## cubic ScNi (Pm-3m)
PET-OMAD-S (machine-learned potential) results
bulk modulus: 111 GPa

## RbPtO6I (P312)
WC results
electron effective mass: 1.77 m_e

## orthorhombic AlSBr (Pmn2_1)
r²SCAN+D4 results
formation energy: -1.39 eV/atom

## monoclinic Pb2MgSnS4 (P2/m)
PET-OMAD-S (machine-learned potential) results
shear modulus (Hill average): 30.46 GPa
Young's modulus (Hill average): 78.05 GPa
Poisson's ratio (Hill average): 0.281
longitudinal speed of sound in a polycrystal: 4.030 km/s
transverse speed of sound in a polycrystal: 2.223 km/s
elastic Debye temperature: 259.0 K

## tetragonal ordered Hf0.5Ti2.5WZn2 (I4/mmm)
PBEsol results
density of states within about 0.4 eV of the Fermi level: 0.845 states/eV per atom
shear modulus (Hill average): 60.41 GPa
Young's modulus (Hill average): 158.6 GPa
elastic constant C11: 255.1 GPa
elastic constant C12: 80.94 GPa
elastic constant C13: 110.2 GPa

## cubic Ba2CdH6 (Fm-3m)
evGW0@r²SCAN results
computed smallest direct gap: 3.292 eV

## monoclinic WInO4 (P2_1/c), uniaxial strain ε = -3.6% along [100]
r2SCAN results
remark: without LO-TO splitting
highest zone-center phonon: 753 cm-1

## orthorhombic ordered Mg0.25Cd0.25Zn0.5Te (Amm2)
r2SCAN results
static dielectric constant: 9.8

## tetragonal LiZn2GaSe4 (I-42m)
PBEsol results
electron effective mass: 0.14 m_e

## monoclinic IrSnTe4 (C2/m), uniaxial [001] strain of +4.5%, laterally clamped
PBEsol results
lowest optical phonon at the zone centre (negative if imaginary): 57.92 cm⁻¹

## tetragonal MgBi2O6 (P4_2/mnm)
N12 results
lowest optical phonon at the zone centre (negative if imaginary): 55.57 cm⁻¹

## tetragonal Ti4Fe (I4/m)
PBEsol results
volume: 14.8 Å³/atom

## cubic IrRhAgGa (F-43m)
r2SCAN results
density: 13.41 g/cm³
mean distance to the nearest neighbour: 2.669 Å
lattice constant a: 6.164 Å
mean distance from the Ag site to its 8 nearest neighbours: 2.669 Å

## rhombohedral ordered Ga0.5Al0.5N (R3m), ε_biax = +2.4% in the (0001) plane
PBEsol on HSE06 bands with spin–orbit coupling results
electron mobility at 300 K (mean over directions): 1323 cm²/(V s)
electron mobility at 300 K (in the strained plane, on average): 1418 cm²/(V s)
electron mobility at 300 K (normal to the strained plane): 1131 cm²/(V s)
hole mobility at 300 K (mean over directions): 34.99 cm²/(V s)
hole mobility at 300 K (in the strained plane, on average): 34.72 cm²/(V s)
hole mobility at 300 K (normal to the strained plane): 35.53 cm²/(V s)
experiment: Ga0.5Al0.5N (alloy, P63mc): electron mobility 74 cm²/(V s) (film, 4.4e+18 carriers per cm³, n-type, Si-In co-doped); Ga0.5Al0.5N (alloy, wurtzite, P63mc): hole mobility 2.7 cm²/(V s) (film, 2.2e+17 carriers per cm³, p-type, Mg-doped, on AlN/sapphire template)

## tetragonal Ta3Pd2 (I4/mmm)
SevenNet-0 (machine-learned potential) results
formation energy: -0.31 eV/atom

## rhombohedral CsClF2 (R-3m)
PBEsol results
lowest optical phonon at the zone centre (negative if imaginary): 48.41 cm⁻¹
mean electronic relative permittivity: 2.105
long-wavelength refractive index (mean over directions): 1.451
birefringence (extraordinary less ordinary index): 0.201

## triclinic In2GaAs2Sb (P1)
PBEsol results
volume: 28.2 Å³/atom

## BiSeCl (P21/m)
rVV10 results
remark: without LO-TO splitting
highest zone-center phonon: 177 cm-1

## rhombohedral La2Ge2Se (R-3m), keeping the La2Ge2Te lattice
r²SCAN+SOC results
density of states within about 0.2 eV of the Fermi level: 0.378 states/eV per atom

## Ga7AlAs7P (R3m)
PBEsol results
hole mass (harmonic mean over directions): 0.109 m_e
shear modulus (Hill average): 43.78 GPa
Young's modulus (Hill average): 109.0 GPa
elastic constant C11: 137.3 GPa
elastic constant C12: 42.33 GPa

## rhombohedral Ca2Pd3As (R-3m)
PBEsol results
formation energy: -0.79 eV/atom

## trigonal ZnSc2GeO6 (P-3m1)
HSE06+D3(BJ) results
remark: doubtful: it includes the strain energy of another functional's geometry
formation energy: -2.34 eV/atom

## Sc2PdAu3 (P4mm)
r2SCAN results
lattice constant a: 3.510 Å
lattice constant c: 8.741 Å
density: 12.14 g/cm³
mean distance to the nearest neighbour: 2.843 Å
mean distance from Sc to its 10 nearest neighbours: 2.878 Å

## tetragonal ordered KLiS0.5Se0.5 (P4mm)
CAM-B3LYP results
computed smallest direct gap: 6.642 eV